PBE run on Zn5S4Se (R3m) finished: electron effective mass m* = 0.16 m_e
r²SCAN run on HfWO5 (C2), +3.6% biaxial strain parallel to (100), zero out-of-plane strain finished: electron effective mass m* = 2.29 m_e
r²SCAN run on CsLuC2O6 (C2/c), -1% [100] uniaxial strain finished: electron effective mass m* = 1.05 m_e
rev-vdW-DF2 run on WMo3S8 (Imm2) (remark: doubtful) finished: electron effective mass m* = 0.60 m_e
LDA run on AlIn2Ga3N6 (Cm), +1% uniaxial strain along [100] finished: electron effective mass m* = 0.15 m_e
WC run on NaLaTi2O6 (sodium lanthanum titanate) (P4/mmm) (remark: doubtful) finished: electron effective mass m* = 0.62 m_e
r²SCAN run on β-quartz silica, +2% [0001] uniaxial strain, lateral dimensions fixed finished: electron effective mass m* = 0.52 m_e [experiment: SiO2 (amorphous): electron mass 0.5 m_e (film, tunnelling effective mass, thermally grown thin oxide, Fowler-Nordheim tunnelling)]
LDA run on Sn4S2SeTe (Pm), -0.5% (100) biaxial strain finished: electron effective mass m* = 0.22 m_e
PBE+D3(BJ) run on CuPt-ordered InGaP2 (R3m), +3% biaxial strain in the (0001) plane finished: electron effective mass m* = 0.08 m_e [experiment: InGaP2 (partially ordered, R3m): electron mass 0.08 m_e (film, from linear shift of interface free-electron to acceptor line in GaAs/InGaP2 heterostructure, magneto-photoluminescence)]
mBJ run on LuGe2TaO6 (Fm-3m) finished: electron effective mass m* = 0.36 m_e
SCAN run on AlGaO3 (R3c) finished: electron effective mass m* = 0.35 m_e
r²SCAN run on MgZnSi2O6 (Cm), in the unit cell of MgZnGe2O6 finished: electron effective mass m* = 0.35 m_e